{"compound": "alpha-Sr3(PO4)2", "space_group": "R-3m", "system": "(0001) surface, against: SiC", "method": "HSE06, as a correction to r²SCAN", "IP (HSE06) [eV]": 5.35, "EA (HSE06) [eV]": -2.05}